DFT results

K<sub>3</sub>As (P6<sub>3</sub>/mmc, no. 194), on the lattice of K3P
functional: PBEsol
Voigt–Reuss–Hill shear modulus: 8.49 GPa
E<sub>Hill</sub>: 22.09 GPa
elastic stiffness constant C<sub>11</sub>: 33.26 GPa
elastic stiffness constant C<sub>12</sub>: 16.65 GPa
elastic stiffness constant C<sub>13</sub>: 6.72 GPa